* hydroxylated α-cristobalite SiO2(101) (4.9 OH/nm², single silanols), etch step (*O)3SiH + H2O(g) → (*O)3Si(OH) + H2(g) (H2O replacing H), 1.63 nm² cell: HSE06-D3(BJ)//r2SCAN+rVV10 with a CCSD(T) cluster correction (remark: r2SCAN+rVV10 missed its lab check on barriers) activation barrier (from the adsorbed state) 2.15 eV, transition-state energy (relative to the separated reactants) 1.44 eV, reverse barrier (from the adsorbed products) 2.62 eV
* an isolated pair of neutral S and Fe atoms, lowest electronic state found: scalar-relativistic r2SCAN energy of the next electron configuration found above the lowest (1.3 Å apart) 0.11 eV, energy of the next electron configuration found above the lowest (1.4 Å apart) 0.01 eV, energy of the next electron configuration found above the lowest (1.5 Å apart) 0.04 eV, energy of the next electron configuration found above the lowest (1.6 Å apart) 0.06 eV, energy of the next electron configuration found above the lowest (1.8 Å apart) 0.04 eV
* wurtzite AlN in which Zn replaces 12.5% of the cations and 4.17% of the N sites are left vacant for charge compensation, stress-free, one quasi-random Al42Zn6N46 cell, uniform polarization reversal through the layered hexagonal structure: r2SCAN+rVV10 (remark: this method missed its lab check; real films switch at far lower fields) intrinsic coercive field from the path's steepest slope (forward) 30.1 MV/cm, intrinsic coercive field from the path's steepest slope (backward) 28.5 MV/cm
* amorphous In-Ga-O with In:Ga = 3:1, O atom (bonded to 4 In; to 3 In without the defect; 2.84 Å from the defect) at interstitial H (charge -1; as H on metal; nearest metals In at 1.8 Å, In at 2.0 Å, Ga at 3.3 Å, Ga at 3.4 Å and Ga at 3.5 Å): r²SCAN (remark: not checked against measurements; a learned potential made the glass; usually not the lowest form at this charge; includes a lasting rearrangement of the glass; without the cell's charged background, about 0.2 eV higher per unit of positive charge; with the core hole its sign may differ) initial-state O 1s binding-energy shift (relative to its element's mean in the defect-free film) -0.50 eV, initial-state O 1s binding-energy shift (relative to the same atom without the defect) -0.42 eV